Calculations on Ba2Pd5Ag5 [Pmmm] with r2SCAN yield a real permittivity ε′ at 633 nm of -0.44 and an imaginary permittivity ε″ at 633 nm of 23.
With r2SCAN, we obtain for orthorhombic Sr3Au2Zn [Pnma] a density of states at the Fermi level of 0.56 per eV per atom.